Calculated properties

crystal  system  theory  remark  ²H quadrupolar coupling constant (C_Q) [MHz]  asymmetry η$_Q$ of the quadrupole coupling tensor
amorphous InGaZnO4 of low density (5.53 g/cm³)  H atom (neighbours Ga at 1.55 Å (which has 3 O); nearest O at 2.60 and 2.66 Å) at an O vacancy holding one H (charge -1; as H on metal; the missing O was bonded to 1 Ga and 2 Zn; nearest metals Ga at 1.6 Å, Zn at 2.4 Å, Zn at 2.8 Å, Zn at 3.3 Å and Ga at 3.3 Å)  LAK on r2SCAN geometries  such values missed their lab check, which had only other elements; a learned potential made the glass; metals trap two of the electrons, and in HSE06 such forms are almost never as stable as charge +1  0.081  0.09